Computed values

| crystal | space group | method | remark | result |
|---|---|---|---|---|
| MnGaSe2Cl | P2/m | MACE-MPA-0 (machine-learned potential) | not the ground state; without LO-TO splitting | top optical phonon 226 cm-1 |
| silver manganese indium telluride AgMn₂InTe₄ | #121 | GGA-PBEsol | doubtful: it includes the strain energy of another functional's geometry | energy of formation -0.04 eV/atom |